Relaxed structures from a DFT study of the etch step (*GeH)(*Si)2Si(OH) + H2O(g) → (*GeH)(*Si)Si(OH)2 + *SiH (H2O breaking the Si-Si back bond) on Si0.5Ge0.5(100)-(2×1), with one H on each dimer atom

They can include metastable forms, forms that only their symmetry keeps from distorting, and reference structures, such as a clean host or a free molecule. Many lattices were held, and may come from another functional. Learned potentials proposed many of the starting structures, and made any amorphous part.

A slab (28 Ge, 26 H, 2 O and 28 Si atoms), relaxed in r2SCAN+rVV10 with the first 32 atoms held:
84
Lattice="11.0667 0 0 0 11.0667 0 0 0 25" pbc="T T F"
H 3.598 0.842 6.015
H 9.121 0.841 6.005
H 4.704 1.916 6.021
H 10.257 1.954 6.036
H 0.807 3.582 6.037
H 6.372 3.599 6.016
H 1.93 4.685 6.029
H 7.483 4.721 6.046
H 9.133 6.326 6.044
H 3.584 6.371 6
H 4.724 7.489 6.036
H 10.237 7.505 6.044
H 0.831 9.102 6.049
H 6.342 9.119 6.042
H 1.928 10.234 6.016
H 7.467 10.225 6.018
Ge 2.767 0 6.959
Ge 8.3 0 6.959
Si 0 2.767 6.959
Ge 5.533 2.767 6.959
Ge 2.767 5.533 6.959
Si 8.3 5.533 6.959
Si 0 8.3 6.959
Si 5.533 8.3 6.959
Si 1.383 1.383 8.343
Ge 6.917 1.383 8.343
Si 4.15 4.15 8.343
Ge 9.683 4.15 8.343
Si 1.383 6.917 8.343
Si 6.917 6.917 8.343
Ge 4.15 9.683 8.343
Ge 9.683 9.683 8.343
Si 2.72 2.809 9.675
Si 0.054 5.512 9.705
Ge 5.536 5.531 9.727
Ge 2.756 8.278 9.746
Si 8.257 8.3 9.689
Si 5.545 11.05 9.719
Ge 11.065 0.047 9.766
Ge 8.335 2.741 9.793
Ge 4.11 1.386 10.995
Ge 9.665 6.897 10.993
Si 1.361 4.122 11.138
Si 6.941 4.167 11.072
Si 1.401 9.705 11.063
Si 9.723 1.405 11.241
Ge 4.162 6.915 11.229
Ge 6.905 9.667 11.17
Ge 5.537 2.775 12.371
Si 8.288 5.538 12.378
Ge 11.062 8.321 12.368
Si 2.764 11.054 12.376
Si 0.036 2.77 12.601
Ge 2.724 5.483 12.62
Si 5.543 8.303 12.646
Ge 8.339 11.064 12.636
Si 1.456 1.296 13.844
Si 4.09 9.768 13.841
Ge 6.834 1.441 13.943
Ge 9.635 4.232 13.893
Si 6.987 6.836 13.851
Ge 1.287 6.975 13.94
Si 9.775 9.609 13.908
Ge 4.227 4.077 13.956
Si 5.01 0.439 15.117
Si 6.063 5.079 15.124
Ge 8.799 7.783 15.127
Ge 2.273 8.868 15.124
Si 0.509 10.586 15.064
Ge 3.28 2.164 15.156
Ge 7.774 3.323 15.191
Si 10.525 6.053 15.163
H 5.357 0.026 16.508
O 11.009 2.874 16.523
H 5.709 5.502 16.511
O 0.133 0.063 16.608
H 2.885 2.505 16.615
H 8.147 2.973 16.646
H 10.865 5.702 16.57
H 8.371 8.175 16.563
H 2.664 8.543 16.587
H 11.01 1.916 16.694
H 0.805 3.166 16.835
H 10.749 10.508 17.188

A slab (28 Ge, 26 H, 2 O and 28 Si atoms), relaxed in r2SCAN+rVV10 with the first 32 atoms held:
84
Lattice="11.0667 0 0 0 11.0667 0 0 0 25" pbc="T T F"
H 3.598 0.842 6.015
H 9.121 0.841 6.005
H 4.704 1.916 6.021
H 10.257 1.954 6.036
H 0.807 3.582 6.037
H 6.372 3.599 6.016
H 1.93 4.685 6.029
H 7.483 4.721 6.046
H 9.133 6.326 6.044
H 3.584 6.371 6
H 4.724 7.489 6.036
H 10.237 7.505 6.044
H 0.831 9.102 6.049
H 6.342 9.119 6.042
H 1.928 10.234 6.016
H 7.467 10.225 6.018
Ge 2.767 0 6.959
Ge 8.3 0 6.959
Si 0 2.767 6.959
Ge 5.533 2.767 6.959
Ge 2.767 5.533 6.959
Si 8.3 5.533 6.959
Si 0 8.3 6.959
Si 5.533 8.3 6.959
Si 1.383 1.383 8.343
Ge 6.917 1.383 8.343
Si 4.15 4.15 8.343
Ge 9.683 4.15 8.343
Si 1.383 6.917 8.343
Si 6.917 6.917 8.343
Ge 4.15 9.683 8.343
Ge 9.683 9.683 8.343
Si 2.728 2.803 9.665
Si 0.042 5.544 9.696
Ge 5.53 5.532 9.724
Ge 2.744 8.277 9.748
Si 8.261 8.302 9.701
Si 5.571 11.037 9.725
Ge 11.062 0.041 9.766
Ge 8.335 2.724 9.79
Ge 4.125 1.371 10.979
Ge 9.675 6.926 11.028
Si 6.931 4.148 11.052
Si 1.372 4.161 11.08
Si 1.378 9.691 11.074
Si 9.72 1.388 11.248
Ge 4.157 6.922 11.225
Ge 6.94 9.668 11.213
Si 8.262 5.532 12.345
Si 2.765 11.041 12.342
Ge 5.542 2.752 12.368
Si 0.041 2.829 12.498
Ge 11.06 8.348 12.456
Ge 2.731 5.467 12.604
Si 5.521 8.311 12.65
Ge 8.396 11.043 12.734
Si 1.481 1.391 13.687
Ge 9.607 4.208 13.832
Si 6.929 6.786 13.815
Ge 4.205 4.037 13.945
Si 4.048 9.769 13.851
Ge 6.814 1.413 13.961
Ge 1.302 6.933 13.952
Si 9.793 9.556 14.098
H 0.499 0.484 14.342
Si 4.955 0.447 15.129
Si 6.03 5.049 15.109
Si 10.491 6.004 15.121
Ge 8.702 7.687 15.118
Ge 3.211 2.162 15.153
Ge 7.758 3.309 15.171
Ge 2.371 8.731 15.22
Si 0.304 9.851 15.909
H 5.295 0.036 16.523
H 5.693 5.485 16.496
H 10.822 5.616 16.53
H 3.017 8.189 16.522
O 0.37 0.264 16.634
H 2.755 2.529 16.578
H 8.193 2.995 16.621
H 8.251 7.986 16.564
H 10.949 7.961 17.14
O 10.907 8.92 17.202
H 0.27 0.194 17.59

A slab (28 Ge, 26 H, 2 O and 28 Si atoms), relaxed in r2SCAN+rVV10 with the first 32 atoms held:
84
Lattice="11.0667 0 0 0 11.0667 0 0 0 25" pbc="T T F"
H 3.598 0.842 6.015
H 9.121 0.841 6.005
H 4.704 1.916 6.021
H 10.257 1.954 6.036
H 0.807 3.582 6.037
H 6.372 3.599 6.016
H 1.93 4.685 6.029
H 7.483 4.721 6.046
H 9.133 6.326 6.044
H 3.584 6.371 6
H 4.724 7.489 6.036
H 10.237 7.505 6.044
H 0.831 9.102 6.049
H 6.342 9.119 6.042
H 1.928 10.234 6.016
H 7.467 10.225 6.018
Ge 2.767 0 6.959
Ge 8.3 0 6.959
Si 0 2.767 6.959
Ge 5.533 2.767 6.959
Ge 2.767 5.533 6.959
Si 8.3 5.533 6.959
Si 0 8.3 6.959
Si 5.533 8.3 6.959
Si 1.383 1.383 8.343
Ge 6.917 1.383 8.343
Si 4.15 4.15 8.343
Ge 9.683 4.15 8.343
Si 1.383 6.917 8.343
Si 6.917 6.917 8.343
Ge 4.15 9.683 8.343
Ge 9.683 9.683 8.343
Si 2.722 2.808 9.674
Si 0.053 5.513 9.705
Ge 5.532 5.535 9.728
Ge 2.754 8.279 9.746
Si 8.258 8.299 9.689
Si 5.546 11.048 9.718
Ge 11.065 0.045 9.765
Ge 8.333 2.742 9.792
Ge 4.107 1.379 10.993
Ge 9.668 6.902 10.994
Si 1.365 4.125 11.136
Si 6.934 4.165 11.069
Si 1.398 9.703 11.065
Si 9.718 1.402 11.237
Ge 4.159 6.919 11.233
Ge 6.904 9.663 11.17
Ge 5.524 2.779 12.369
Si 8.279 5.544 12.367
Ge 11.059 8.326 12.378
Si 2.763 11.05 12.375
Si 0.045 2.76 12.587
Ge 2.721 5.489 12.625
Ge 8.343 11.053 12.635
Si 5.537 8.307 12.651
Si 1.446 1.275 13.841
Ge 6.822 1.43 13.928
Ge 9.642 4.24 13.86
Si 6.985 6.837 13.851
Ge 1.293 6.989 13.949
Si 9.785 9.617 13.925
Si 4.078 9.763 13.852
Ge 4.214 4.071 13.963
Si 4.986 0.45 15.115
Si 6.054 5.082 15.121
Ge 8.796 7.784 15.125
Si 0.489 10.602 15.131
Ge 3.247 2.173 15.167
Ge 7.769 3.33 15.151
Si 10.527 6.052 15.156
Ge 2.26 8.887 15.151
H 5.356 0.037 16.505
H 5.727 5.485 16.52
H 2.835 2.514 16.615
H 8.165 2.989 16.616
H 10.852 5.652 16.555
H 8.354 8.156 16.565
H 2.678 8.529 16.596
O 0.125 11.033 16.667
H 10.239 0.022 16.892
H 8.082 0.953 16.858
H 7.924 10.488 16.888
O 8.512 0.138 17.15

A slab (28 Ge, 26 H, 2 O and 28 Si atoms), relaxed in r2SCAN+rVV10 with the first 32 atoms held:
84
Lattice="11.0667 0 0 0 11.0667 0 0 0 25" pbc="T T F"
H 3.598 0.842 6.015
H 9.121 0.841 6.005
H 4.704 1.916 6.021
H 10.257 1.954 6.036
H 0.807 3.582 6.037
H 6.372 3.599 6.016
H 1.93 4.685 6.029
H 7.483 4.721 6.046
H 9.133 6.326 6.044
H 3.584 6.371 6
H 4.724 7.489 6.036
H 10.237 7.505 6.044
H 0.831 9.102 6.049
H 6.342 9.119 6.042
H 1.928 10.234 6.016
H 7.467 10.225 6.018
Ge 2.767 0 6.959
Ge 8.3 0 6.959
Si 0 2.767 6.959
Ge 5.533 2.767 6.959
Ge 2.767 5.533 6.959
Si 8.3 5.533 6.959
Si 0 8.3 6.959
Si 5.533 8.3 6.959
Si 1.383 1.383 8.343
Ge 6.917 1.383 8.343
Si 4.15 4.15 8.343
Ge 9.683 4.15 8.343
Si 1.383 6.917 8.343
Si 6.917 6.917 8.343
Ge 4.15 9.683 8.343
Ge 9.683 9.683 8.343
Si 2.724 2.807 9.674
Si 0.053 5.516 9.705
Ge 5.535 5.53 9.728
Ge 2.755 8.276 9.745
Si 8.257 8.302 9.69
Si 5.549 11.047 9.718
Ge 11.064 0.045 9.766
Ge 8.332 2.741 9.793
Ge 4.119 1.387 10.991
Ge 9.668 6.904 10.996
Si 1.366 4.128 11.132
Si 6.932 4.16 11.074
Si 1.397 9.7 11.062
Si 9.711 1.394 11.239
Ge 4.164 6.918 11.231
Ge 6.908 9.668 11.175
Ge 5.546 2.759 12.387
Si 8.281 5.54 12.365
Ge 11.054 8.332 12.383
Si 2.776 11.045 12.358
Si 0.035 2.766 12.574
Ge 2.729 5.485 12.623
Si 5.543 8.305 12.65
Ge 8.335 11.059 12.657
Si 1.459 1.288 13.802
Si 4.09 9.771 13.845
Ge 9.629 4.227 13.862
Si 6.988 6.831 13.85
Ge 1.293 6.982 13.941
Si 9.768 9.611 13.94
Ge 6.838 1.429 13.977
Ge 4.229 4.075 13.959
Si 4.995 0.443 15.133
Ge 3.257 2.165 15.148
Si 6.07 5.077 15.128
Si 10.535 6.033 15.146
Ge 8.805 7.761 15.132
Ge 2.271 8.88 15.13
Si 0.509 10.602 15.062
Ge 7.78 3.32 15.194
H 5.307 0.022 16.529
O 8.267 0.089 16.541
H 5.722 5.503 16.516
H 10.869 5.636 16.546
O 0.035 0.008 16.602
H 2.798 2.494 16.593
H 8.198 3.012 16.646
H 8.368 8.109 16.578
H 2.664 8.556 16.592
H 9.221 0.115 16.725
H 7.982 10.296 16.868
H 0.649 0.573 17.085

A slab (28 Ge, 26 H, 2 O and 28 Si atoms), relaxed in r2SCAN+rVV10 with the first 32 atoms held:
84
Lattice="11.0667 0 0 0 11.0667 0 0 0 25" pbc="T T F"
H 3.598 0.842 6.015
H 9.121 0.841 6.005
H 4.704 1.916 6.021
H 10.257 1.954 6.036
H 0.807 3.582 6.037
H 6.372 3.599 6.016
H 1.93 4.685 6.029
H 7.483 4.721 6.046
H 9.133 6.326 6.044
H 3.584 6.371 6
H 4.724 7.489 6.036
H 10.237 7.505 6.044
H 0.831 9.102 6.049
H 6.342 9.119 6.042
H 1.928 10.234 6.016
H 7.467 10.225 6.018
Ge 2.767 0 6.959
Ge 8.3 0 6.959
Si 0 2.767 6.959
Ge 5.533 2.767 6.959
Ge 2.767 5.533 6.959
Si 8.3 5.533 6.959
Si 0 8.3 6.959
Si 5.533 8.3 6.959
Si 1.383 1.383 8.343
Ge 6.917 1.383 8.343
Si 4.15 4.15 8.343
Ge 9.683 4.15 8.343
Si 1.383 6.917 8.343
Si 6.917 6.917 8.343
Ge 4.15 9.683 8.343
Ge 9.683 9.683 8.343
Si 2.722 2.807 9.675
Si 0.054 5.512 9.706
Ge 5.534 5.532 9.727
Ge 2.755 8.278 9.746
Si 8.258 8.301 9.688
Si 5.545 11.049 9.719
Ge 11.066 0.046 9.766
Ge 8.334 2.742 9.794
Ge 4.11 1.383 10.996
Ge 9.666 6.9 10.992
Si 1.363 4.121 11.137
Si 6.936 4.165 11.072
Si 1.401 9.706 11.065
Si 9.723 1.404 11.239
Ge 4.16 6.915 11.23
Ge 6.905 9.666 11.169
Ge 5.534 2.775 12.376
Si 8.282 5.542 12.37
Ge 11.062 8.323 12.371
Si 2.762 11.055 12.378
Si 0.041 2.765 12.596
Ge 2.727 5.478 12.623
Si 5.54 8.304 12.645
Ge 8.342 11.06 12.635
Si 1.46 1.3 13.85
Si 6.985 6.838 13.848
Si 4.091 9.771 13.842
Ge 6.828 1.428 13.942
Ge 9.639 4.238 13.872
Ge 1.29 6.973 13.939
Si 9.777 9.61 13.916
Ge 4.218 4.066 13.966
Si 4.998 0.444 15.124
Si 6.055 5.085 15.121
Ge 8.795 7.782 15.126
Ge 2.277 8.864 15.122
Si 0.518 10.588 15.067
Ge 3.266 2.168 15.184
Ge 7.765 3.328 15.161
Si 10.524 6.054 15.156
H 5.361 0.017 16.507
H 5.723 5.496 16.517
O 0.161 0.053 16.617
H 2.866 2.504 16.632
O 0.115 2.867 16.593
H 8.158 2.996 16.627
H 10.85 5.687 16.563
H 8.364 8.163 16.564
H 2.663 8.541 16.587
H 0.1 1.914 16.786
H 10.293 3.168 16.81
H 10.948 10.454 17.252

A slab (28 Ge, 26 H, 2 O and 28 Si atoms), relaxed in r2SCAN+rVV10 with the first 32 atoms held:
84
Lattice="11.0667 0 0 0 11.0667 0 0 0 25" pbc="T T F"
H 3.598 0.842 6.015
H 9.121 0.841 6.005
H 4.704 1.916 6.021
H 10.257 1.954 6.036
H 0.807 3.582 6.037
H 6.372 3.599 6.016
H 1.93 4.685 6.029
H 7.483 4.721 6.046
H 9.133 6.326 6.044
H 3.584 6.371 6
H 4.724 7.489 6.036
H 10.237 7.505 6.044
H 0.831 9.102 6.049
H 6.342 9.119 6.042
H 1.928 10.234 6.016
H 7.467 10.225 6.018
Ge 2.767 0 6.959
Ge 8.3 0 6.959
Si 0 2.767 6.959
Ge 5.533 2.767 6.959
Ge 2.767 5.533 6.959
Si 8.3 5.533 6.959
Si 0 8.3 6.959
Si 5.533 8.3 6.959
Si 1.383 1.383 8.343
Ge 6.917 1.383 8.343
Si 4.15 4.15 8.343
Ge 9.683 4.15 8.343
Si 1.383 6.917 8.343
Si 6.917 6.917 8.343
Ge 4.15 9.683 8.343
Ge 9.683 9.683 8.343
Si 2.723 2.805 9.674
Si 0.054 5.511 9.705
Ge 5.533 5.536 9.729
Ge 2.755 8.281 9.746
Si 8.255 8.301 9.688
Si 5.545 11.048 9.72
Ge -0.001 0.047 9.766
Ge 8.334 2.742 9.792
Ge 4.111 1.383 10.999
Ge 9.665 6.9 10.989
Si 1.367 4.122 11.134
Si 6.937 4.166 11.068
Si 1.403 9.708 11.066
Si 9.718 1.401 11.239
Ge 4.163 6.924 11.232
Ge 6.902 9.665 11.173
Ge 5.54 2.774 12.371
Si 8.28 5.544 12.367
Ge 11.064 8.32 12.365
Si 2.771 11.049 12.386
Si 0.041 2.762 12.59
Ge 2.728 5.487 12.613
Ge 8.334 11.062 12.638
Si 5.538 8.312 12.659
Si 1.458 1.289 13.847
Ge 6.821 1.43 13.947
Ge 4.227 4.078 13.947
Ge 9.633 4.234 13.864
Si 6.988 6.838 13.854
Ge 1.299 6.983 13.931
Si 9.776 9.607 13.906
Si 4.084 9.77 13.874
Si 4.996 0.453 15.148
Si 6.064 5.079 15.122
Si 10.537 6.046 15.14
Ge 8.807 7.776 15.126
Ge 2.265 8.863 15.149
Si 0.497 10.586 15.075
Ge 3.268 2.186 15.165
Ge 7.774 3.32 15.172
H 5.384 0.056 16.53
H 5.719 5.492 16.514
H 10.871 5.655 16.541
O 0.088 0.039 16.62
H 2.84 2.595 16.593
H 8.183 2.983 16.626
H 8.386 8.16 16.567
H 2.642 8.48 16.593
H 10.434 10.628 17.042
H 1.743 0.072 17.591
O 2.687 10.988 17.763
H 3.003 0.751 18.133
